Calculated properties

Within HSE06, Ti3MoRh2 (P-3m1) is found to have a density of states within about 0.4 eV of the Fermi level of 0.300 states/eV per atom.
An oxygen-on-nitrogen substitution (site 3 of 6) in W₂Ta₅CN₆ (P3m1, #156) (4.17% O) was studied in PBEsol, where its density of states within about 0.4 eV of the Fermi level equals 0.303 states/eV per atom.
Within PBEsol, a palladium-on-nickel substitution in AuNiMn₄N₂ (P-6m2, #187) (1 in 4) is found to have a density of states within about 0.4 eV of the Fermi level of 0.676 states/eV per atom, a spin polarisation near the Fermi level of -21.97 %, a net spin moment of the cell of 39.98 μB and a largest spin moment on one atom of 2.378 μB.
Within r²SCAN, V substituting for W in WPd3Cu2 (P4/mmm) (1 in 4) is found to have a density of states within about 0.4 eV of the Fermi level of 0.638 states/eV per atom.